Compound	Symmetry	Functional	Net moment [μB/atom]
YbPdSb	F-43m	DFT (r2SCAN)	0.16
Ca4C3S	P-1	DFT (r2SCAN)	0.00
Ba4 Se3	R-3m	r²SCAN+rVV10	0.00
Ag1 Ba4 Ca1	P4/mmm	DFT (r2SCAN)	0.00
Cu1 Ti2 Zr1	Immm	DFT (r2SCAN)	0.43
C4 Cs1 I18 Y10	P-1	r²SCAN+rVV10	0.00
Cl8 Cu2 Ir1	P-1	r²SCAN+rVV10	0.27
Ag1 Sr1 Y1	I4mm	DFT (r2SCAN)	0.00
C3 Re1 Y3	Cmcm	DFT (r2SCAN)	0.00
Bi1 Cs2 F6	Fm-3m	DFT (r2SCAN)	0.00
Y3AlS	Pnma	r²SCAN+rVV10	0.00
Cr1 Fe1 Ga1 V1	F-43m	DFT (r2SCAN)	0.92
Ag1 F6 Rh1 Tl1	P312	DFT (r2SCAN)	0.11
La4 Sb1 Sn1	C2/c	DFT (r2SCAN)	0.00
Cl2 Np1 Rb2 S2	I4/mmm	r²SCAN+rVV10	0.00
Bi1 Ca3 Na2 O6	C2/m	DFT (r2SCAN)	0.00